DFT-PBEsol run on tetragonal SmIn2O4Cl [P4/mmm, #123] finished: ΔHf = -1.79 eV atom⁻¹
DFT-PBEsol run on Ta2Se3 [P21/m], +1.5% biaxial strain in the (100) plane, other dimensions held finished: calculated band-gap energy = 0.00 eV